Relaxed structures from a DFT study of Ga on Si's site near the interface of Si3N4 on the polar faces of Al0.25Ga0.75N

They can include metastable forms and reference structures, such as a clean host or a free molecule. Learned potentials proposed many of the starting structures, and made any amorphous part.

A periodic cell (Al20Ga56H21N146Si49, charge +1), relaxed in r2SCAN:
292
Lattice="11.4786 0 0 -0.4415 11.4701 0 -0.3003 -0.2072 23.7841" pbc="T T T"
H 7.176 10.258 0.009
N 10.136 1.147 0.491
N 9.101 4.336 0.718
N 4.248 11.02 0.733
N 6.916 1.932 0.793
N 3.756 2.67 0.822
N 6.007 4.985 0.822
N 1.571 0.352 0.944
N 0.673 3.408 0.885
N -0.168 6.57 0.901
N 5.15 7.99 0.916
N 2.031 8.823 0.877
N 10.473 9.617 0.874
N 2.987 5.754 1.039
N 8.206 7.326 0.969
N 7.395 10.367 0.992
Ga 8.673 2.434 1.255
Al 9.174 10.922 1.323
Ga 6.471 0.225 1.423
Ga 3.301 0.838 1.414
Al 0.333 1.602 1.385
Ga 5.613 3.133 1.417
Al 0.756 10.125 1.429
Ga 2.478 4.006 1.487
Ga 10.862 4.741 1.514
Ga 7.771 5.515 1.488
Al 4.688 6.227 1.485
Ga 1.668 7.007 1.487
Ga 9.993 7.851 1.512
Ga 3.813 9.288 1.483
Ga 6.89 8.59 1.555
N 9.16 10.899 3.244
N 0.305 1.694 3.299
N 8.729 2.47 3.267
N 0.796 10.032 3.342
N 6.468 0.163 3.369
N 3.437 0.91 3.367
N 5.602 3.277 3.369
N 2.516 4.008 3.431
N 10.9 4.77 3.406
N 7.765 5.504 3.405
N 4.753 6.287 3.393
N 1.674 7.065 3.449
N 10.012 7.82 3.424
N 3.831 9.283 3.414
N 6.874 8.574 3.462
Ga 1.637 0.398 3.933
Ga 6.941 1.968 3.939
Ga 10.036 1.199 3.957
Ga 3.85 2.703 3.998
Ga 0.751 3.453 4.011
Ga 9.13 4.232 4
Al 6.026 5.012 3.992
Al 2.983 5.778 3.968
Ga -0.108 6.557 4.041
Ga 8.241 7.304 4.033
Al 5.146 8.046 4.025
Al 2.08 8.825 4.021
Ga 10.484 9.633 3.978
Ga 7.394 10.395 3.978
Ga 4.289 11.103 4.032
N 1.661 0.431 5.901
N 10.057 1.202 5.906
N 6.949 1.928 5.909
N 3.859 2.717 5.938
N 9.205 4.27 5.939
N 6.063 5.013 5.873
N 2.961 5.806 5.879
N 5.146 8.1 5.902
N 2.127 8.827 5.916
N 10.497 9.634 5.916
N 7.381 10.427 5.928
N 0.741 3.508 5.954
N -0.074 6.528 5.981
N 8.279 7.33 5.955
N 4.333 11.1 5.984
Al 6.51 0.188 6.536
Ga 8.722 2.468 6.528
Ga 5.634 3.23 6.542
Ga 2.537 4.015 6.543
Al 10.944 4.769 6.544
Ga 7.827 5.527 6.524
Ga 4.738 6.292 6.533
Al 1.685 7.067 6.503
Ga 10.068 7.85 6.545
Ga 6.93 8.622 6.521
Al 3.858 9.342 6.532
Ga 3.421 0.933 6.567
Ga 0.349 1.703 6.57
Ga 0.797 10.122 6.562
Ga 9.168 10.896 6.556
N 6.52 0.205 8.44
N 10.975 4.772 8.436
N 1.712 7.078 8.387
N 3.911 9.316 8.418
N 3.408 0.985 8.525
N 0.4 1.685 8.534
N 8.74 2.488 8.464
N 5.617 3.271 8.5
N 2.599 3.988 8.5
N 7.804 5.537 8.454
N 4.814 6.301 8.488
N 10.083 7.897 8.483
N 6.927 8.615 8.461
N 0.831 10.178 8.525
N 9.191 10.908 8.5
Ga 9.181 4.298 9.035
Ga -0.056 6.591 9.018
Ga 8.294 7.345 9.021
Al 5.21 8.077 9.033
Ga 10.072 1.227 9.113
Ga 6.97 1.988 9.094
Al 3.89 2.736 9.101
Ga 0.828 3.5 9.134
Al 6.091 5.02 9.065
Ga 3.01 5.801 9.087
Ga 2.142 8.844 9.096
Ga 7.413 10.398 9.085
Ga 4.296 11.123 9.063
Al 1.704 0.444 9.16
Ga 10.54 9.683 9.176
N -0.014 6.647 10.938
N 8.339 7.374 10.931
N 5.222 8.082 10.918
N 3.917 2.75 10.997
N 9.196 4.318 10.956
N 6.129 5.003 10.964
N 2.976 5.842 11.038
N 7.44 10.412 11.045
N 4.273 11.052 11.004
N 1.688 0.46 11.073
N 10.072 1.307 11.053
N 7.052 1.989 11.066
N 0.831 3.496 11.14
N 2.191 8.807 11.054
N 10.557 9.758 11.185
Ga 10.973 4.87 11.508
Ga 6.478 0.174 11.566
Al 0.357 1.707 11.643
Al 8.798 2.591 11.589
Ga 5.678 3.227 11.616
Ga 7.869 5.616 11.597
Ga 4.789 6.279 11.562
Al 1.677 7.079 11.64
Ga 10.098 7.908 11.573
Ga 6.993 8.602 11.559
Al 3.938 9.274 11.572
Ga 3.473 0.958 11.71
Ga 2.633 4.05 11.742
Ga 9.146 11.035 11.742
Ga 0.942 10.125 11.804
H 0.231 1.498 13.221
H 3.678 1.115 13.276
N 6.169 0.07 13.405
N 8.982 2.986 13.397
N 10.817 5.239 13.421
N 8.093 5.778 13.523
N 5.037 6.146 13.474
N 1.422 7.193 13.511
N 10.005 7.848 13.469
N 7.011 8.308 13.459
N 4.092 8.739 13.522
N 3.07 4.267 13.615
N 5.657 3.176 13.746
N 1.58 9.89 13.719
N 9.095 0.04 13.769
H 0.015 4.577 13.842
H 6.642 3.429 13.903
H 4.297 9.678 13.902
Si 9.199 4.599 13.962
Si 8.424 7.426 14.002
Si 5.518 7.663 14.039
Si -0.192 6.875 14.058
H 0.493 2.702 14.208
Si 4.653 4.678 14.232
Si 2.396 8.42 14.235
H 9.396 11.013 14.329
Si 5.737 1.404 14.438
Si 7.045 11.22 14.441
Si 8.926 1.757 14.564
N 0.61 3.448 14.908
Si 2.225 3.94 15.046
Si 0.888 10.69 14.986
N 7.355 1.41 15.153
N 1.571 0.881 15.307
N 10.677 10.71 15.462
N 9.33 4.371 15.635
N 4.76 0.56 15.715
N 3.404 2.807 15.699
N 8.511 7.84 15.716
N 10.181 1.888 15.759
N -0.339 6.799 15.801
N 5.725 7.692 15.769
N 6.694 10.22 15.753
N 2.839 8.217 15.924
Si 10.73 3.492 16.03
N 4.797 4.877 15.994
Si -0.043 0.846 16.117
Si 3.101 1.208 16.053
N 2.084 5.369 16.059
H 9.118 5.115 16.284
Si 7.106 8.626 16.277
N 1.289 10.124 16.594
Si 9.86 7.541 16.738
Si 4.373 8.055 16.664
Si 5.407 10.979 16.718
Si 0.629 5.777 16.841
Si 4.563 3.381 16.87
H 6.492 2.195 16.967
Si 3.474 5.416 17.013
Si -0.346 10.212 17.07
Si 2.614 9.454 17.255
N 4.345 9.712 17.262
N -0.05 4.217 17.393
N 5.719 2.416 17.602
N 2.747 1.297 17.727
H 6.948 6.149 17.736
N -0.086 0.308 17.821
N 10.401 8.888 17.755
N 3.818 6.849 17.949
N 6.946 0.203 18.013
N 3.433 4.036 18.037
N 9.533 6.381 17.951
N 7.198 8.858 17.972
H 2.059 0.627 18.055
N 0.81 6.729 18.274
Si 2.608 2.697 18.729
Si 8.057 5.901 18.699
Si 7.482 10.445 18.699
H 9.028 2.747 18.924
Si 2.281 7.313 18.902
N 2.259 9.029 18.919
Si 5.982 1.324 19.006
N 9.971 2.355 18.958
Si -0.289 3.605 19.022
Si 10.765 6.434 19.167
Si 10.438 0.729 19.255
N 8.231 4.385 19.309
N 9.096 10.673 19.311
N 1.077 2.674 19.507
Si 6.687 8.222 19.519
Si 10.227 9.266 19.459
N 5.022 0.022 19.778
Si 4.454 6.418 19.875
N -0.272 5.035 19.985
N 5.085 8.019 20.042
N 3.623 2.396 20.054
N 5.375 4.979 20.095
N 7.676 6.969 20.07
N 6.737 9.857 20.138
N 2.791 6.386 20.248
N 10.091 7.697 20.179
N 2.177 0.266 20.346
N 6.262 2.524 20.261
Si 1.826 10.022 20.331
Si 7.034 4.071 20.359
N 0.097 9.785 20.42
Si 3.775 0.788 20.619
Si 4.779 3.429 20.622
Si 4.89 9.823 20.605
Si 1.11 1.531 20.858
N 11.001 0.841 21.041
H -0.268 10.557 21.001
Ga 1.252 5.743 21.084
Si 8.802 7.386 21.352
N 3.231 9.835 21.428
H 0.214 8.234 21.662
Si 7.334 10.141 21.756
N 8.367 0.33 21.975
N 0.506 7.344 22.041
N 7.252 4.286 22.11
N 8.331 8.815 22.126
N 5.586 10.185 22.228
N 4.043 0.931 22.312
H 7.554 0.863 22.305
N 1.626 2.363 22.302
N 4.421 3.678 22.291
Si 9.815 1.23 22.378
N 10.064 3.01 22.384
N 9.417 6.013 22.354
H 5.414 6.128 22.476
N 0.631 4.942 22.643
Si 8.871 4.351 22.728
Si 4.06 10.808 22.765
Si 3.359 2.402 22.876
Si 0.304 3.333 22.923
Si 5.7 4.723 22.863
Si -0.425 6.263 22.948
H 1.749 8.527 23.64
H 10.089 9.329 23.637
H 7.924 7.22 23.738
H 4.886 7.824 23.679

A periodic cell (Al20Ga56H21N146Si49, net moment 1 μB), relaxed in r2SCAN:
292
Lattice="11.4786 0 0 -0.4415 11.4701 0 -0.3003 -0.2072 23.7841" pbc="T T T"
H 7.253 10.316 0.018
N 10.183 1.202 0.474
N 0 6.659 0.572
N 9.165 4.411 0.671
N 6.978 1.983 0.779
N 3.815 2.72 0.818
N 6.078 5.03 0.759
N 2.11 8.901 0.838
N 10.546 9.69 0.824
N 4.293 11.079 0.768
N 1.623 0.419 0.936
N 0.729 3.496 0.854
N 8.289 7.375 0.918
N 5.228 8.043 0.905
N 3.081 5.81 0.968
N 7.453 10.424 1.003
Ga 8.731 2.498 1.237
Al 9.233 10.974 1.312
Ga 6.522 0.281 1.419
Ga 3.347 0.898 1.424
Al 0.388 1.672 1.361
Ga 5.672 3.191 1.387
Ga 10.944 4.874 1.398
Ga 7.824 5.574 1.438
Al 4.749 6.27 1.448
Ga 1.769 7.055 1.381
Ga 10.118 7.873 1.352
Al 0.827 10.192 1.409
Ga 2.557 4.094 1.451
Ga 6.97 8.634 1.541
Ga 3.887 9.333 1.49
N 8.78 2.517 3.248
N 9.215 10.94 3.231
N 0.347 1.749 3.277
N 5.651 3.323 3.349
N 10.954 4.847 3.312
N 10.087 7.849 3.305
N 0.85 10.078 3.321
N 6.516 0.208 3.367
N 3.481 0.956 3.374
N 2.564 4.054 3.402
N 7.816 5.548 3.363
N 4.817 6.331 3.37
N 1.722 7.116 3.377
N 6.936 8.615 3.449
N 3.886 9.322 3.416
Ga 1.677 0.446 3.919
Ga 10.085 1.243 3.942
Ga 6.987 2.016 3.925
Ga 9.193 4.288 3.948
Al 3.032 5.829 3.916
Ga 10.537 9.655 3.933
Ga 3.892 2.755 3.982
Ga 0.794 3.516 3.963
Al 6.078 5.057 3.969
Ga -0.045 6.61 3.993
Ga 8.318 7.344 3.978
Al 5.205 8.08 4.011
Al 2.126 8.858 3.996
Ga 7.444 10.436 3.966
Ga 4.333 11.146 4.029
N 2.992 5.844 5.846
N 1.689 0.46 5.893
N 10.09 1.228 5.895
N 6.981 1.959 5.898
N 3.889 2.751 5.926
N 0.768 3.544 5.92
N 9.246 4.301 5.9
N 6.101 5.043 5.856
N -0.038 6.559 5.944
N 8.328 7.36 5.914
N 5.184 8.13 5.892
N 2.158 8.854 5.898
N 10.53 9.654 5.884
N 7.416 10.456 5.919
N 4.362 11.13 5.982
Al 6.541 0.215 6.527
Ga 8.755 2.501 6.511
Ga 5.663 3.26 6.531
Ga 2.564 4.052 6.52
Al 10.977 4.802 6.522
Ga 7.867 5.557 6.497
Ga 4.767 6.319 6.515
Al 1.716 7.095 6.49
Ga 10.107 7.874 6.531
Ga 6.97 8.644 6.503
Al 3.887 9.367 6.522
Ga 9.205 10.917 6.542
Ga 3.448 0.965 6.562
Ga 0.379 1.738 6.557
Ga 0.827 10.146 6.551
N 6.534 0.216 8.432
N 10.99 4.79 8.419
N 7.825 5.553 8.434
N 1.725 7.095 8.381
N 6.944 8.624 8.448
N 3.92 9.329 8.412
N 3.42 1.002 8.526
N 0.416 1.7 8.529
N 8.756 2.503 8.454
N 5.628 3.285 8.491
N 2.609 4.007 8.483
N 4.825 6.315 8.475
N 10.106 7.91 8.474
N 0.845 10.191 8.525
N 9.211 10.914 8.494
Ga 9.198 4.312 9.03
Ga -0.039 6.602 9.028
Ga 8.315 7.359 9.015
Al 5.221 8.09 9.028
Ga 10.086 1.236 9.108
Ga 6.979 2 9.089
Al 3.896 2.758 9.103
Ga 0.84 3.517 9.132
Al 6.105 5.033 9.05
Ga 3.02 5.814 9.091
Ga 2.153 8.856 9.113
Ga 7.427 10.408 9.079
Ga 4.307 11.134 9.062
Al 1.716 0.454 9.17
Ga 10.558 9.692 9.19
N 6.131 5.002 10.945
N 8.35 7.38 10.925
N 5.213 8.086 10.916
N 3.902 2.766 11.005
N 9.197 4.314 10.954
N 2.967 5.84 11.04
N -0.013 6.64 10.952
N 7.434 10.411 11.04
N 4.263 11.049 11.002
N 1.688 0.454 11.098
N 10.071 1.295 11.053
N 7.04 1.983 11.061
N 0.819 3.496 11.133
N 2.182 8.804 11.082
N 10.561 9.752 11.211
Ga 10.97 4.867 11.53
Ga 6.468 0.167 11.578
Al 8.788 2.579 11.576
Ga 5.67 3.231 11.63
Ga 7.863 5.621 11.583
Ga 4.785 6.272 11.558
Ga 10.106 7.898 11.607
Ga 6.988 8.596 11.558
Al 3.932 9.268 11.606
Ga 3.478 0.968 11.71
Al 0.353 1.709 11.656
Al 1.673 7.069 11.68
Ga 2.603 4.058 11.789
Ga 9.134 11.024 11.751
Ga 0.947 10.116 11.868
H 0.227 1.526 13.235
H 3.73 1.125 13.287
N 6.103 0.008 13.408
N 8.951 2.944 13.383
N 6.99 8.282 13.445
N 10.802 5.197 13.464
N 8.083 5.772 13.5
N 5.009 6.109 13.458
N 10.009 7.81 13.504
N 1.404 7.144 13.556
N 4.066 8.694 13.556
N 5.572 3.145 13.726
N 2.942 4.282 13.668
N 9.03 -0.007 13.797
N 1.58 9.825 13.813
H 6.543 3.4 13.944
H -0.011 4.526 13.879
Si 9.152 4.563 13.934
H 4.268 9.628 13.95
Si 8.406 7.418 14.004
Si 5.5 7.619 14.04
Si -0.199 6.834 14.132
Si 4.548 4.658 14.218
H 0.441 2.651 14.32
Si 2.393 8.34 14.317
H 9.325 10.965 14.349
Si 5.613 1.343 14.433
Si 6.962 11.184 14.472
Si 8.845 1.717 14.558
N 0.547 3.386 15.033
N 7.265 1.386 15.132
Si 2.171 3.899 15.135
Si 0.901 10.597 15.106
N 1.527 0.801 15.362
N 10.677 10.636 15.544
N 9.197 4.317 15.604
N 4.67 0.461 15.744
N 3.362 2.732 15.709
N 5.707 7.66 15.749
N 8.48 7.874 15.708
N 10.094 1.825 15.768
N 6.595 10.184 15.779
N -0.368 6.788 15.899
Si 10.601 3.446 16.04
N 4.697 4.833 15.951
N 2.816 8.037 16.007
Si -0.094 0.802 16.133
Si 3.037 1.159 16.119
H 9.034 5.113 16.204
N 1.941 5.244 16.278
Si 7.048 8.602 16.287
Si 4.385 7.926 16.74
N 1.306 10.024 16.744
Si 4.524 3.34 16.843
Si 9.811 7.595 16.752
Si 5.274 10.87 16.766
H 6.418 2.072 16.916
Si 0.485 5.715 17.035
Si 3.445 5.393 17.078
Si -0.338 10.199 17.163
N 4.256 9.577 17.378
N 11.029 4.207 17.492
Si 2.523 9.16 17.453
N 5.691 2.367 17.574
H 6.785 6.081 17.669
N 2.666 1.287 17.776
N 10.362 8.894 17.815
N -0.127 0.321 17.861
N 9.373 6.457 17.941
N 4.094 6.706 17.943
N 6.86 0.135 18.02
N 7.114 8.793 17.998
N 3.471 3.987 18.062
H 2.103 0.554 18.18
H 8.663 2.072 18.544
Si 7.895 6 18.629
N 0.606 6.595 18.565
Si 7.391 10.386 18.723
Si 2.633 2.685 18.763
Si 9.967 3.852 18.878
Si 5.917 1.281 19
N 9.585 2.177 18.958
N 8.285 4.414 19.147
Si 10.504 6.538 19.247
N 2.078 8.832 19.177
Si 10.37 0.691 19.272
N 8.997 10.678 19.341
Si 10.124 9.312 19.505
Si 6.537 8.169 19.56
N 1.195 2.898 19.681
Si 4.337 6.347 19.681
N 4.976 -0.041 19.804
Si 1.646 7.259 19.873
N 3.745 2.33 20.01
N 5.442 4.921 20.011
N 10.763 4.975 19.956
N 7.495 6.872 20.089
N 4.936 7.98 20.098
N 6.361 2.484 20.222
N 2.734 6.001 20.219
N 9.882 7.799 20.189
N 6.666 9.795 20.166
Si 7.068 4.053 20.282
N 2.14 0.3 20.366
Si 1.72 10.057 20.434
Ga 1.301 4.624 20.527
N -0.026 9.887 20.471
Si 3.762 0.755 20.648
Si 4.857 3.395 20.592
Si 4.794 9.76 20.645
Si 1.11 1.594 20.864
N 10.973 0.924 20.996
H -0.382 10.705 20.984
Si 8.672 7.384 21.326
N 0.694 7.377 21.445
H 0.158 8.242 21.384
N 3.148 9.868 21.518
Si 7.257 10.11 21.776
N 8.362 0.291 22.013
N 7.341 4.322 22.021
N 9.546 6.018 22.18
N 8.182 8.746 22.186
N 4.059 0.945 22.328
N 1.655 2.329 22.348
N 4.493 3.665 22.256
N 0.745 4.865 22.325
N 5.532 10.165 22.254
H 7.559 0.834 22.354
Si 9.803 1.253 22.367
N 10.092 3.03 22.363
H 5.476 6.151 22.387
Si -0.165 6.258 22.54
Si 8.947 4.389 22.68
Si 5.755 4.756 22.788
Si 4.043 10.831 22.802
Si 3.405 2.423 22.877
Si 0.356 3.358 22.91
H 1.884 8.667 23.6
H 10.196 9.451 23.584
H 7.933 7.339 23.692
H 4.958 7.893 23.668

A periodic cell (Al20Ga56H21N146Si49, charge +1), relaxed in r2SCAN:
292
Lattice="11.4786 0 0 -0.4415 11.4701 0 -0.3003 -0.2072 23.7841" pbc="T T T"
H 7.172 10.3 0.015
N 10.144 1.174 0.499
N 9.094 4.346 0.724
N 4.256 11.042 0.745
N 6.923 1.95 0.791
N 3.761 2.693 0.82
N 6.006 5.001 0.818
N -0.153 6.647 0.752
N 2.041 8.866 0.848
N 1.578 0.391 0.915
N 0.683 3.464 0.863
N 5.161 8.017 0.919
N 10.481 9.659 0.86
N 3.016 5.794 0.984
N 8.21 7.346 0.965
N 7.406 10.393 0.996
Ga 8.673 2.45 1.278
Al 9.182 10.954 1.332
Ga 6.478 0.249 1.437
Ga 3.303 0.867 1.417
Al 0.349 1.645 1.376
Ga 5.618 3.151 1.421
Ga 1.697 7.023 1.43
Al 0.765 10.172 1.42
Ga 2.505 4.07 1.471
Ga 10.868 4.794 1.475
Ga 7.765 5.536 1.486
Al 4.682 6.25 1.487
Ga 10.006 7.885 1.473
Ga 3.828 9.311 1.498
Ga 6.897 8.615 1.56
N 9.168 10.922 3.246
N 0.311 1.726 3.287
N 8.735 2.491 3.275
N 0.804 10.061 3.329
N 6.475 0.185 3.378
N 3.443 0.933 3.367
N 5.609 3.298 3.37
N 2.524 4.034 3.417
N 10.907 4.812 3.367
N 7.771 5.527 3.4
N 4.768 6.312 3.396
N 1.672 7.097 3.406
N 10.024 7.841 3.388
N 3.838 9.304 3.42
N 6.885 8.598 3.464
Ga 1.642 0.426 3.931
Ga 6.945 1.99 3.949
Al 2.987 5.808 3.944
Ga 10.049 1.223 3.959
Ga 3.851 2.73 3.995
Ga 0.76 3.488 3.993
Ga 9.142 4.261 3.989
Al 6.031 5.036 3.994
Ga -0.095 6.589 4.026
Ga 8.254 7.326 4.023
Al 5.157 8.065 4.029
Al 2.082 8.845 4.011
Ga 10.494 9.652 3.968
Ga 7.402 10.417 3.985
Ga 4.292 11.126 4.038
N 1.664 0.449 5.897
N 10.064 1.218 5.906
N 6.954 1.945 5.913
N 3.863 2.737 5.934
N 0.743 3.531 5.939
N 9.214 4.289 5.928
N 6.07 5.03 5.874
N 2.963 5.83 5.864
N 8.289 7.348 5.947
N 5.154 8.12 5.905
N 2.131 8.844 5.908
N 10.503 9.649 5.907
N 7.388 10.444 5.932
N -0.068 6.547 5.968
N 4.337 11.118 5.987
Al 6.516 0.203 6.54
Ga 8.729 2.487 6.526
Ga 5.637 3.248 6.543
Ga 2.54 4.038 6.534
Al 10.951 4.789 6.54
Ga 7.834 5.545 6.521
Ga 4.741 6.309 6.529
Al 1.689 7.085 6.5
Ga 10.075 7.866 6.545
Ga 6.938 8.636 6.523
Al 3.862 9.357 6.533
Ga 3.425 0.952 6.566
Ga 0.355 1.725 6.566
Ga 0.803 10.138 6.56
Ga 9.176 10.911 6.556
N 6.525 0.214 8.442
N 10.978 4.786 8.432
N 1.715 7.092 8.385
N 3.914 9.326 8.42
N 3.412 0.997 8.522
N 0.405 1.697 8.531
N 8.745 2.501 8.462
N 5.622 3.283 8.498
N 2.602 4.002 8.492
N 7.811 5.55 8.453
N 4.818 6.313 8.485
N 10.087 7.908 8.483
N 6.933 8.624 8.463
N 0.835 10.189 8.525
N 9.196 10.916 8.501
Ga 9.186 4.309 9.038
Ga -0.051 6.603 9.023
Ga 8.299 7.355 9.027
Al 5.215 8.087 9.037
Ga 10.077 1.237 9.111
Ga 6.974 1.999 9.094
Al 3.893 2.749 9.097
Ga 0.833 3.512 9.133
Al 6.095 5.031 9.064
Ga 3.014 5.814 9.086
Ga 2.145 8.855 9.103
Ga 7.417 10.406 9.088
Ga 4.299 11.134 9.064
Al 1.709 0.454 9.16
Ga 10.546 9.693 9.181
N -0.011 6.653 10.943
N 8.344 7.379 10.939
N 5.227 8.089 10.926
N 10.075 1.309 11.05
N 3.919 2.757 10.991
N 9.199 4.322 10.96
N 6.132 5.008 10.963
N 2.978 5.851 11.033
N 7.443 10.414 11.049
N 4.274 11.057 11.003
N 1.693 0.463 11.075
N 7.054 1.993 11.066
N 0.832 3.5 11.137
N 2.193 8.813 11.065
N 10.561 9.761 11.193
Ga 10.977 4.874 11.51
Ga 6.479 0.178 11.566
Al 0.361 1.709 11.641
Al 8.801 2.591 11.587
Ga 5.678 3.231 11.619
Ga 7.869 5.619 11.603
Ga 4.789 6.282 11.567
Al 1.681 7.081 11.649
Ga 10.102 7.911 11.587
Ga 6.998 8.605 11.573
Al 3.943 9.279 11.582
Ga 3.479 0.968 11.706
Ga 2.634 4.058 11.746
Ga 9.148 11.037 11.741
Ga 0.946 10.13 11.818
H 0.234 1.474 13.215
H 3.697 1.119 13.276
N 6.158 0.05 13.402
N 8.99 2.971 13.398
N 10.821 5.234 13.428
N 8.099 5.773 13.53
N 5.042 6.14 13.475
N 1.421 7.185 13.523
N 10.009 7.848 13.487
N 7.018 8.303 13.48
N 4.092 8.732 13.536
N 3.059 4.263 13.599
N 5.649 3.165 13.738
N 1.571 9.876 13.749
N 9.086 0.023 13.774
H 0.023 4.568 13.837
H 6.631 3.416 13.913
H 4.297 9.672 13.917
Si 9.201 4.588 13.956
Si 8.431 7.416 14.018
Si 5.52 7.648 14.047
Si -0.19 6.869 14.07
H 0.496 2.659 14.184
Si 4.63 4.67 14.216
Si 2.398 8.406 14.247
H 9.374 10.986 14.333
Si 5.709 1.386 14.433
Si 7.03 11.206 14.44
Si 8.913 1.739 14.565
N 0.613 3.408 14.882
Si 2.236 3.895 15.017
Si 0.862 10.641 15.027
N 7.338 1.395 15.148
N 1.537 0.833 15.343
N 10.648 10.645 15.526
N 9.334 4.342 15.625
N 4.749 0.516 15.718
N 3.406 2.757 15.683
N 8.521 7.824 15.748
N 10.173 1.849 15.763
N -0.342 6.786 15.825
N 5.726 7.671 15.783
N 6.688 10.205 15.756
N 2.84 8.189 15.942
Si 10.736 3.452 15.992
N 4.78 4.852 15.988
N 2.077 5.329 16.049
Si 3.083 1.175 16.061
Si -0.07 0.795 16.151
H 9.116 5.073 16.284
Si 7.104 8.614 16.281
N 1.269 10.068 16.635
Si 4.374 8.027 16.679
Si 5.4 10.953 16.722
Si 4.546 3.346 16.849
Si 0.633 5.735 16.828
Si 9.865 7.522 16.776
H 6.479 2.167 16.96
Si 3.463 5.382 17.007
Si -0.355 10.166 17.134
Si 2.613 9.419 17.277
N 4.344 9.682 17.292
N -0.063 4.172 17.366
N 5.706 2.388 17.596
N 2.753 1.25 17.738
H 6.965 6.133 17.733
N -0.101 0.266 17.866
N 10.409 8.836 17.866
N 6.951 0.182 18.025
N 3.421 4.006 18.033
N 9.539 6.382 18.013
N 3.803 6.812 17.973
N 7.184 8.851 17.975
H 2.088 0.571 18.089
N 0.82 6.656 18.292
Si 2.61 2.659 18.711
Si 8.052 5.87 18.712
Si 7.478 10.421 18.715
N 9.935 2.287 18.944
Si 2.266 7.282 18.925
Si 5.974 1.302 18.999
H 9.001 2.701 18.96
Si -0.318 3.514 18.963
N 2.244 8.996 18.953
Si 10.799 6.313 19.156
Si 10.424 0.684 19.291
N 8.233 4.363 19.326
N 9.095 10.619 19.379
N 1.076 2.65 19.492
Si 6.672 8.211 19.514
Si 10.264 9.252 19.557
N 5.011 0.003 19.789
Si 4.442 6.388 19.872
N -0.326 4.902 19.959
N 7.717 6.996 20.037
N 3.609 2.391 20.056
N 5.374 4.962 20.084
N 5.075 7.99 20.055
N 6.724 9.838 20.151
N 6.248 2.497 20.257
N 2.763 6.352 20.291
N 2.179 0.261 20.371
Si 7.031 4.033 20.358
N 10.317 7.54 20.428
Si 1.847 10.026 20.356
N 0.114 9.791 20.502
Si 3.776 0.791 20.627
Si 4.775 3.417 20.614
Si 4.885 9.809 20.623
Si 1.112 1.532 20.864
Ga 1.3 5.346 20.88
H -0.236 10.616 21.022
N 11.008 0.833 21.063
Si 8.717 7.33 21.381
N -0.09 7.366 21.47
N 3.231 9.815 21.46
H 0.3 8.302 21.594
Si 7.333 10.133 21.763
N 8.38 0.315 21.997
N 7.22 4.234 22.113
N 8.338 8.793 22.116
N 5.589 10.181 22.241
N 4.039 0.937 22.319
N 1.627 2.42 22.279
N 4.405 3.688 22.277
N 9.324 5.948 22.334
H 7.57 0.838 22.351
Si 9.825 1.233 22.405
N 10.065 3.018 22.387
H 5.433 6.128 22.457
N 0.644 5.015 22.569
Si 8.826 4.296 22.738
Si -0.519 6.224 22.803
Si 4.067 10.821 22.782
Si 3.36 2.416 22.88
Si 0.311 3.394 22.914
Si 5.686 4.722 22.862
H 1.85 8.657 23.616
H 10.097 9.384 23.622
H 7.901 7.241 23.735
H 4.891 7.849 23.683
